r²SCAN predicts that Ga3PtCa in I4mm, #107 has an energy of formation of -0.7 eV/atom.

DD-r²SCANH with spin-orbit coupling gives BeAg2GeSe4 in I-4, #82 an excess of the least direct gap over the band gap by DD-r2SCANH of 0.01 eV.

band alignment in G0W0 (on r²SCAN's bands) gives a (001) slab of Y2Ba3O6 in I4/mmm, #139 (remark: about 0.4 eV less on a face of like energy) an ionisation energy by G0W0 at the most stable face of 5.56 eV and an electron affinity by G0W0 of 1.18 eV.

r²SCAN gives the (100) surface of Ba3AlAs3 in Cmce a surface energy of 0.4 J/m2.

r²SCAN gives AlInSrTe4 in P4/nbm, #125 an energy of formation of -1.0 eV/atom.

HSE06 gives K2C2O4 in Pbam, #55 a calculated least direct gap of 4.38 eV.

r²SCAN+rVV10 gives a (001) slab of Tl2Te3 in C2/c, #15 a surface energy of 0.3 J/m2.

r²SCAN predicts that a (11-20) slab of Rh2La3 in R-3, #148 has a work function of 2.5 eV.

r²SCAN gives Hf7SrO15 in P-1, #2 a net moment of 0.0 μB/atom.

r²SCAN gives Ni12Mn3W in P4/mmm, #123 (remark: the magnetic order is undecided) a net moment of 0.0 μB/atom.

r²SCAN+rVV10 predicts that stannite-type InZn2CuSe4 has a density of 5.57 g/cm³, an energy above competing phases of 5 meV/atom and a cohesive energy of 3.30 eV/atom.

r²SCAN gives a (331) slab of PdVTi2 in Fm-3m, #225 a work function of 3.9 eV.

r²SCAN predicts that a neutral Zr vacancy defect in Zr3Sr4O10 in Pbca, #61 (zirconium-rich environment) has a defect formation energy of 15.7 eV.

r²SCAN gives a (110) slab of AlCu4Ce in Cmmm, #65 a surface energy of 1.4 J/m2.

r²SCAN predicts that WTi3 in P4/mmm, #123 has a volume of 17 Å³/atom.

r²SCAN predicts that a (100) slab of Y3Ge2 in P4/mbm, #127 has a work function of 3.2 eV.